formula; system; theory; remark; result
O vacancy near the interface of SiO2 on the polar faces of 4H-SiC; 4.0 Å inside the amorphous SiO2 layer from interface 1, which it forms with the Si face ((0001)) of 4H-SiC, at a site with 2 bonds to Si; r2SCAN; "one site in one model; a nearby site is lower; a lower state of another sort isn't counted; the same calculation in HSE06 missed its lab check"; effective electron correlation energy, U_eff, of the defect in charge state +1 0.09 eV
interstitial O near the interface of amorphous SiO2 on amorphous InGaZnO4; 3.0 Å into the amorphous InGaZnO4 from interface 2, bonded to 1 In + 1 O at charge +1, bonded to 3 In at charge -2; TASK; "one site in one model; includes a wider rearrangement of the stack; the same calculation in HSE06 missed its lab check"; effective electron correlation energy, U_eff, of the defect in charge state 0 1.56 eV
extra H atom at an interstitial site near the amorphous Al2O3/amorphous SiO2 interface; on the a-SiO2 side, 3.5 Å from interface 2, bonds: 1 O at charge +1, 2 Al at charge -1; HSE06; "one site in one model; not converged with the cell's size; its depth differs with its charge; this method missed its lab check"; effective electron correlation energy, U_eff, of the defect in charge state 0 -2.83 eV
N dangling bond (backed by two Si and one Ga) near the interface of Si3N4 on the polar faces of GaN; 1.1 Å into amorphous Si3N4 from interface 1 (Ga face, (0001), of GaN); HSE06; "one site in one model; this method missed its lab check"; effective electron correlation energy, U_eff, of the defect in charge state 0 0.25 eV
single N-for-O substitution in a low-density model of amorphous InGaZnO4 at 4.75 g/cm³; at the position of a host O atom formerly bound to In (2.11 Å), In (2.14 Å) and In (2.26 Å); HSE06; "a learned potential made the glass; not checked against measurements, and a related check on crystals missed; a single hole may be bound too weakly; one site in one model"; effective two-electron correlation energy (U_eff) 0.38 eV
amorphous indium gallium oxide (1:2 In:Ga) with one O replaced by N; average over sites; DD-PBE0; "a learned potential made the glass; not checked against measurements, and a related check on crystals missed; a single hole may be bound too weakly"; effective two-electron correlation energy (U_eff) -0.15 eV
intact O2 molecule in the interstitial space of amorphous In–Ga–Zn oxide (In/Ga/Zn = 1/3/6); site next to a void, relaxing at q = 0 to triplet O2 with no O–metal bonds; r2SCAN; "a learned potential made the glass; not checked against measurements, and a related check on crystals missed; one site in one model; includes a lasting rearrangement of the glass"; effective two-electron correlation energy (U_eff) 0.19 eV
oxygen interstitial defect in amorphous In-Ga-Zn oxide of metal composition In:Ga:Zn = 4:1:1; site relaxing to a peroxide at q = 0, first O: d(O–In) = 2.12, 2.29 Å, second O: d(O–Ga) = 2.07 Å, d(O–In) = 2.17, 2.49 Å; HSE06 (relaxed in HSE06); "a learned potential made the glass; not checked against measurements, and a related check on crystals missed; one site in one model; includes a lasting rearrangement of the glass"; effective two-electron correlation energy (U_eff) -0.58 eV
interstitial H near the interface of Al2O3 on As-terminated In0.5Ga0.5As(001); 9.2 Å into the In0.5Ga0.5As from interface 1, the upper As-terminated (001) face of In0.5Ga0.5As against Al2O3, bonded to 1 As + 1 In at charge +1, bonded to 1 Ga at charge -1; HISS; "one site in one model; its depth differs with its charge; the same calculation in HSE06 missed its lab check"; effective electron correlation energy, U_eff, of the defect in charge state 0 -0.70 eV
interstitial oxygen in amorphous gallium zinc oxide (Ga:Zn = 1:5); site where the 0 charge state forms a peroxide anion, one O coordinated to three Zn at 2.01, 2.05 and 2.08 Å, the other to two Zn at 2.00 and 2.14 Å; r2SCAN; "a learned potential made the glass; not checked against measurements, and a related check on crystals missed; a single hole may be bound too weakly; one site in one model; includes a lasting rearrangement of the glass; a lower form of another sort isn't counted"; effective two-electron correlation energy (U_eff) -0.68 eV
N_O defect in amorphous Ga2O3; at the position of a host O atom formerly bound to Ga (1.82 Å), Ga (1.87 Å) and Ga (2.16 Å); DD-PBE0; "a learned potential made the glass; not checked against measurements, and a related check on crystals missed; a single hole may be bound too weakly; one site in one model"; effective two-electron correlation energy (U_eff) -0.19 eV
Ga vacancy near the interface of Al2O3 on GaN(0001); 6.1 Å deep in GaN from interface 1, the Ga-polar (0001) face of GaN in contact with Al2O3, 4-fold N coordinated; HSE06; "one site in one model; this method missed its lab check"; "effective electron correlation energy, U_eff, of the defect in charge state -1 0.42 eV; effective electron correlation energy, U_eff, of the defect in charge state -2 0.39 eV"
interstitial O in amorphous In-Ga-Zn oxide (In:Ga:Zn = 1:4:1); at a site where it rests at charge 0 as a peroxide ion, with O bonded to Ga at 1.85 Å, and O bonded to Ga at 1.87 Å, Ga at 2.26 Å; r2SCAN; "a learned potential made the glass; not checked against measurements, and a related check on crystals missed; a single hole may be bound too weakly; one site in one model; includes a lasting rearrangement of the glass; a lower form of another sort isn't counted"; effective two-electron correlation energy (U_eff) -0.75 eV
an interstitial O2 molecule in amorphous In-Ga-Zn oxide (In:Ga:Zn = 5:1:3); at a site beside a void where it rests at charge 0 as a triplet O2 molecule, with O bonded to no metal, and O bonded to In at 2.59 Å; r2SCAN; "a learned potential made the glass; not checked against measurements, and a related check on crystals missed; one site in one model; in a larger cell the conduction band may take its electrons"; effective two-electron correlation energy (U_eff) 0.61 eV
a Si vacancy near the interface of SiO2 on Si(110); 2.9 Å into the Si from interface 1, at a site bonded to 4 Si; HISS; "one site in one model; a nearby site is lower; a lower state of another sort isn't counted; the same calculation in HSE06 missed its lab check"; "effective electron correlation energy, U_eff, of the defect in charge state 0 0.78 eV; effective electron correlation energy, U_eff, of the defect in charge state -1 0.49 eV"
amorphous indium gallium oxide (In:Ga = 2:1) with self-trapped holes forming a peroxide defect of charge +2; residing within a few Å of an O atom with states at the top of the valence band, original first shell: 1 Ga at 1.81 Å, 2 In at 2.08 and 2.14 Å; r2SCAN; "a learned potential made the glass; not checked against measurements, and a related check on crystals missed; a single hole may be bound too weakly; one site in one model"; effective two-electron correlation energy (U_eff) -0.66 eV
vacant O site near the boundary between non-crystalline Al2O3 and non-crystalline InGaZnO4; at a depth of 0.2 Å in amorphous InGaZnO4 from interface 1, with 1 Al, 1 Ga and 1 Zn nearest neighbors; HISS; "one site in one model; a lower structure may be missing; the same calculation in HSE06 missed its lab check"; effective electron correlation energy, U_eff, of the defect in charge state +1 -1.25 eV
vacant O site near the boundary between non-crystalline HfO2 and non-crystalline Al2O3; at a depth of 1.7 Å in amorphous HfO2 from interface 2, with 1 Al and 2 Hf nearest neighbors; r2SCAN; "one site in one model; includes a wider rearrangement of the stack; the carrier is trapped on other atoms nearby; not converged with the cell's size; a lower structure may be missing; the same calculation in HSE06 missed its lab check"; effective electron correlation energy, U_eff, of the defect in charge state +1 0.82 eV
interstitial H near the interface of amorphous HfO2 on amorphous InGa3Zn2O8; 0.6 Å into the amorphous InGa3Zn2O8 from interface 2, bonded to 1 O at charge +1, bonded to 1 Ga + 1 Hf at charge -1; r2SCAN; "one site in one model; the same calculation in HSE06 missed its lab check"; effective electron correlation energy, U_eff, of the defect in charge state 0 -3.93 eV
Si dangling bond (two Si and one O back bonds) near the interface of ZrO2 on Si(001) with a SiO2 interlayer; bottom interface Si(001)/SiO2, no. 4, 0.5 Å on the Si side; HISS; "one site in one model; the same calculation in HSE06 failed its lab check"; effective electron correlation energy, U_eff, of the defect in charge state 0 1.08 eV
interstitial O near the interface of amorphous Al2O3 on amorphous InGa3Zn2O8; 6.4 Å into the amorphous InGa3Zn2O8 from interface 2, bonded to 1 O at charge +2, bonded to 1 Ga + 2 In + 1 Zn at charge -2; r2SCAN; "one site in one model; the defect moves or rebonds away from this site; the same calculation in HSE06 missed its lab check"; "effective electron correlation energy, U_eff, of the defect in charge state +1 0.08 eV; effective electron correlation energy, U_eff, of the defect in charge state 0 0.66 eV; effective electron correlation energy, U_eff, of the defect in charge state -1 -0.61 eV"
O vacancy close to the interface between Al2O3 and 4H-SiC(0001); 3.4 Å deep in a-Al2O3 on Si-face 4H-SiC (0001), interface 1, 3 Al neighbours; HISS; "one site in one model; includes a wider rearrangement of the stack; not converged with the cell's size; a lower structure may be missing; the same calculation in HSE06 missed its lab check"; effective electron correlation energy, U_eff, of the defect in charge state +1 -2.34 eV
Si2N2O/Si(001); Si dangling bond (backed by three Si, a centre of the Pb family) near the interface, z = 0.9 Å into Si, with z = 0 at interface 1; TASK; "one site in one model; the same calculation in HSE06 failed its lab check"; effective electron correlation energy, U_eff, of the defect in charge state 0 1.08 eV
near-interface N vacancy in SiO2/Si3N4; interface 2, depth 5.0 Å into a-Si3N4, 3 silicon neighbors; TASK; "one site in one model; not converged with the cell's size; the same calculation in HSE06 missed its lab check"; "effective electron correlation energy, U_eff, of the defect in charge state -1 3.52 eV; effective electron correlation energy, U_eff, of the defect in charge state -2 0.44 eV"
an interstitial O2 molecule in amorphous In-Ga oxide (In:Ga = 1:1); at a site beside a void where it rests at charge 0 as a triplet O2 molecule, with O bonded to no metal, and O bonded to no metal; DD-PBE0; "a learned potential made the glass; not checked against measurements, and a related check on crystals missed; one site in one model"; effective two-electron correlation energy (U_eff) 0.61 eV
near-interface Si dangling bond with two Si neighbours and one O neighbour in La:HfO2/SiO2/Si(001); bottom interface Si(001)/SiO2, no. 4, 0.4 Å on the Si side; HISS; "one site in one model; the same calculation in HSE06 failed its lab check"; effective electron correlation energy, U_eff, of the defect in charge state 0 1.13 eV
Si dangling bond back-bonded to one Ge, one O and one Si near the interface of HfO2/SiO2 on Si0.5Ge0.5(001) pseudomorphically strained to Si; d = 0.4 Å from interface 4 into Si0.5Ge0.5, lower Si0.5Ge0.5(001)/SiO2 interface; HSE06; "one site in one model; this method failed its lab check on Si and SiC"; effective electron correlation energy, U_eff, of the defect in charge state 0 0.68 eV
nitrogen-on-oxygen substitutional defect in amorphous indium-gallium-zinc oxide (In:Ga:Zn molar ratio of 2:1:3); O site originally coordinated by two Zn at 1.94 and 1.97 Å and two In at 2.12 and 2.27 Å; HSE06; "a learned potential made the glass; not checked against measurements, and a related check on crystals missed; a single hole may be bound too weakly; one site in one model"; effective two-electron correlation energy (U_eff) -0.05 eV
vacant O site near the boundary between non-crystalline Hf0.5Zr0.5O2 and non-crystalline SiO2; interface 1, depth 5.6 Å into a-Hf0.5Zr0.5O2, 3 zirconium neighbors; HISS; "one site in one model; not converged with the cell's size; a lower structure may be missing; the same calculation in HSE06 missed its lab check"; effective electron correlation energy, U_eff, of the defect in charge state +1 0.27 eV
N on O's site in amorphous In-Ga-Zn oxide (In:Ga:Zn = 1:1:2); at an O site originally bonded to Ga at 1.84 Å, Ga at 1.88 Å, Zn at 1.97 Å; r2SCAN; "a learned potential made the glass; not checked against measurements, and a related check on crystals missed; a single hole may be bound too weakly; one site in one model; includes a lasting rearrangement of the glass"; effective two-electron correlation energy (U_eff) 0.21 eV
amorphous indium zinc oxide (5:1 In:Zn) with one O replaced by N; at the position of a host O atom formerly bound to In (2.04 Å), In (2.11 Å) and In (2.15 Å); HSE06; "a learned potential made the glass; not checked against measurements, and a related check on crystals missed; a single hole may be bound too weakly; one site in one model"; effective two-electron correlation energy (U_eff) 0.68 eV
amorphous gallium zinc oxide (2:1 Ga:Zn) with one O replaced by N; at the oxygen site bound to gallium at 1.84 and 1.88 Å and to zinc at 1.96 Å before defect formation; HSE06; "a learned potential made the glass; not checked against measurements, and a related check on crystals missed; a single hole may be bound too weakly; one site in one model"; effective two-electron correlation energy (U_eff) -0.21 eV